compound; symmetry; method; remark; formation energy per atom [eV/atom]
trigonal Al2GaSb2As; P3m1, #156; DFT-r2SCAN; doubtful: it includes the strain energy of another functional's geometry; -0.31